Calculated properties

Crystal & Space group & Case & Method & Result \\
\hline
ordered SnS0.75Se0.75Te0.5 & No. 6 & point defect P_S (site 3 of 3), 1 out of 6 & rVV10 & substitutional energy 1.23 eV \\
SnTi3 & No. 221 & point defect Fe_Ti, 1 out of 24 & DFT-HSE06 & mean density of states in a window of roughly ±0.4 eV centred on EF 0.487 states/eV per atom; spin polarization near the Fermi level -2.81 %; total magnetic moment per cell 5.572 μB; largest single-site spin moment (m_max) 3.198 μB \\
AsCsZn(010) surface & No. 12 & film thickness 6.3 Å & DFT-r2SCAN & IP 3.64 eV \\
CSiO4 & P21 & Ga substituting for C, 1 in 4 & DFT-r2SCAN & total magnetic moment per cell 1 μB; largest single-site spin moment (m_max) 0.508 μB \\